DFT results

When the (1 0 1) facet of titanium vanadium arsenide (TiVAs) (space group #129) (9.5 Å thin film) is calculated with PBEsol, the density of states N(E) averaged over approximately E$_{F}$ ± 0.2 eV is 0.953 states/eV per atom.
We ran r2SCAN+rVV10 on neutral aluminum on the nickel site ($\mathrm{Al_{Ni}}$) (next to 8 Al, 1 Ni and 5 Rh) in Rh-Ni-Al compound RhNiAl$_{2}$ (space group #123) (24-atom host supercell, chemical potentials taken from the elemental phases) and found that its ΔE$_{f}$ is 1.50 eV.
Experiment gives HfS2 (P-3m1) a band gap of 1.96 eV (n-type). When a gallium atom occupying a hafnium lattice site ($\mathrm{Ga_{Hf}}$) in 1T-HfS$_{2}$ (1-in-9 replacement) is calculated with r2SCAN+D3(BJ), the calculated max. energy gap near E$_{F}$ is 0.950 eV and the calculated energy separation between the highest filled and lowest empty states is 0.000 eV.
When the neutral gallium vacancy ($\mathrm{V_{Ga}}$) in Y-Pt-Ga compound YPt$_{9}$Ga$_{2}$ (space group #123) (24-atom host supercell, chemical potentials taken from the elemental phases) is calculated with vdW-DF2 (remark: doubtful: it includes the strain energy of another functional's geometry), the ΔE$_{f}$ is 0.66 eV.